r²SCAN+rVV10 run on Sr2GaSiP (P21/m, No. 11) finished: electron occupation of the 4s subshell per gallium atom = 1.1, Ga 4s-band center vs. VBM (occupied states) = -7.23 eV, electron occupation of the 4p subshell per gallium atom = 2.2, electron occupation of the 3p subshell per silicon atom = 3.5, Si 3p-band center vs. VBM (occupied states) = -1.72 eV, electron occupation of the 3p subshell per phosphorus atom = 4.6
r²SCAN+rVV10 run on K2TlUSe4 (P2/m, No. 10) finished: electron occupation of the 5f subshell per uranium atom = 2.8, U 5f-band center vs. VBM (occupied states) = -1.03 eV, electron occupation of the 4p subshell per selenium atom = 4.6, Se 4p-band center vs. VBM (occupied states) = -1.99 eV